Simulation summary

NaAlV3O8 (space group R-3m) by r2SCAN+U → calculated least direct gap 1.38 eV
Sr2LuYAl2Ti2O12 (space group P1) by HSE06 hybrid DFT → calculated least direct gap 4.95 eV, calculated band gap with spin-orbit coupling 4.91 eV
Zr₇CN₈ (space group P-1) by HSE06 hybrid DFT → calculated least direct gap 1.34 eV
B2O3 (space group Pbcn) by HSE06 hybrid DFT → calculated least direct gap 10.82 eV
AuPO3 (space group Pnna) by HSE06 hybrid DFT → calculated least direct gap 3.01 eV, calculated band gap with spin-orbit coupling 2.89 eV
FeAl₃O₆ (space group P-6m2) by HSE06 hybrid DFT → calculated least direct gap 3.21 eV
YBiHfO₅ (space group P2₁/c) by r2SCAN+rVV10 → calculated least direct gap 3.48 eV
CuInO(AsO₄) (space group P-1) by r2SCAN+rVV10 → calculated least direct gap 1.20 eV
(H3O)Fe2O(AsF5)(AsF6)3F2 (space group C2/m) by HSE06+D3 → calculated least direct gap 4.56 eV, density 2.97 g/cm³, energy above competing phases 30 meV/atom
Li₆MgI₈ (space group Fm-3m) by HSE06 hybrid DFT → calculated least direct gap 4.49 eV, calculated band gap with spin-orbit coupling 4.12 eV
Pb₂SbBr (space group R-3m) by HSE06 hybrid DFT → calculated least direct gap 0.09 eV
FeIn₂Se₃S (space group P4₁) by r2SCAN+rVV10 → calculated least direct gap 0.33 eV
Mg₆TcO₈ (space group Fm-3m) by HSE06 hybrid DFT → calculated least direct gap 3.67 eV
Ba₄MnFeNbSbO₁₂ (space group P4₂mc) by HSE06 hybrid DFT → calculated least direct gap 2.90 eV
Li₄NbO₅ (space group P-1) by HSE06 hybrid DFT → calculated least direct gap 2.29 eV, energy above competing phases 122 meV/atom
Hg₂TeI₂ (space group I-42d) by HSE06 hybrid DFT → calculated least direct gap 0.90 eV, calculated band gap with spin-orbit coupling 0.67 eV
Na₁₄LaTcSi₄O₂₀ (space group I-4) by HSE06 hybrid DFT → calculated least direct gap 2.06 eV, calculated band gap with spin-orbit coupling 2.06 eV
ZrSnF₈ (space group P4₂/m) by HSE06 hybrid DFT → calculated least direct gap 7.72 eV
ZnNi₄O₈ (space group R-3m) by HSE06 hybrid DFT → calculated least direct gap 1.57 eV, density 5.19 g/cm³, energy above competing phases 190 meV/atom
BiAl₃Te₆ (space group P1) by r2SCAN+rVV10 → calculated least direct gap 0.50 eV
Mg₂Sc₂Se₅ (space group C222) by r2SCAN+rVV10 → calculated least direct gap 1.10 eV
K4Fe3GaO8 (space group Cc) by PBE0 → calculated least direct gap 5.12 eV, density 3.53 g/cm³, energy above competing phases 37 meV/atom
MgSn(AsO₄)₂ (space group C2/m) by HSE06 hybrid DFT → calculated least direct gap 3.70 eV
LaTi₇O₁₂ (space group P1) by r2SCAN+U → calculated least direct gap 0.83 eV